- InSe, two-dimensional crystal, -0.75% in-plane biaxial strain: PW91 calculated band-gap energy 1.8 eV